First-principles data

F diffusion along the coincidence interface of Cu(111) with N-terminated WC-type TaN(0001), matched at 4:3 surface cells, rotated by 30°, TaN strained by -0.6% and -0.6%
functional: RPBE
remark: the same calculation in r2SCAN missed its lab check; an idealized interface
migration barrier of the pair of substitutional F and a vacancy on Cu sites (along [-101]): 0.63 eV
migration barrier of the pair of substitutional F and a vacancy on Cu sites (along [1-21]): 0.63 eV